Computed values

1. gaseous FeH2⁺, quartet, rearranged, cation of: iron dihydride: ωB97X-D3(BJ) shortest Fe-H distance 1.866 Å, H-Fe-H angle 24 degrees